Formula	Case	Method	Remark	Segregation energy from its most stable site in bulk Mo (negative if bound) (most stable site) [eV]
Ni-decorated Σ17 [001](530) symmetric tilt GB of bcc-Mo	boundary loaded with 1.15 solute atoms per nm²	r²SCAN	this method missed its lab check	-1.28